Simulation summary

With HSE06@PBE, we obtain for a 2D form of BiTeI in P3m1 (1 layer) (remark: doubtful) an EA of 4.16 eV. Calculations on Fe4Te7S in R3 with DFT (PBEsol) (remark: doubtful: it includes the strain energy of another functional's geometry) yield a mixing energy relative to FeTe<sub>2</sub> and FeS<sub>2</sub> in the Pa-3 structure of 68.91 meV atom⁻¹. Calculations on a (11-20) thin film of CdHgTe<sub>2</sub> (about 9 Å thick ({110} on the underlying cubic axes), with S for the outermost Te) with BLYP yield a VBM depth below vacuum of 5.10 eV. Calculations on Ag<sub>2</sub>CuSn in P2<sub>1</sub>/m with PET-OMAD-S (machine-learned potential) (remark: without LO-TO splitting) yield a highest Γ-point phonon frequency of 182 cm⁻¹. Calculations on a CoMn(110) slab in Pm-3m (4.0 Å film) with DFT (PBEsol) yield an average distance from each atom to its closest neighbor of 2.343 angstrom, a separation of the film's two opposite outermost atomic planes of 2.083 angstrom and a minimum interatomic distance of 2.343 angstrom. Calculations on a vanadium substitutional on Mo in C15 ZrMo<sub>2</sub> (1 in 16) with DFT (PBEsol) yield a substitution energy of -0.04 eV. Calculations on a 2D form of Bi<sub>2</sub>PV<sub>3</sub>C<sub>6</sub> with HSEsol (remark: doubtful) yield a VBM depth below vacuum of 6.48 eV. Calculations on a 2D form of HfPt<sub>3</sub>Se<sub>4</sub>Te<sub>4</sub> in P3m1 (1 layer) with rev-vdW-DF2 yield a formation energy from the elements of -0.36 eV/atom. Calculations on a CuGaPCl(11-20) slab in R3m (7.7 Å film) with DFT (PBE) yield a surface energy σ of 0.38 J/m2. Calculations on a FeMn(101) slab in P4/mmm (7.9 Å film) with DFT (PBEsol) (remark: doubtful) yield a surface energy σ of 2.97 J/m2. Calculations on a (0001) film of Si3N4 (about 7 Å thick) with HSE06@PBE yield an EA of 3.34 eV. Calculations on the P<sub>C</sub> defect (site 1 of 6) in SnSi<sub>5</sub>C<sub>6</sub> in P3m1 (1 in 18) with GFN1-xTB (tight binding) yield a computed maximum gap around the Fermi energy of 1.633 eV and a computed gap between the highest occupied and lowest unoccupied levels of 0.000 eV.